Calculated properties

crystal; space group; method; remark; energy of mixing from YPtSn and YPtGe in the F-43m structure [meV/atom]
Y4Pt4Sn3Ge; P-43m; MACE-MPA-0 (machine-learned potential); doubtful: the cell and its end members may not have kept one structure; 6.866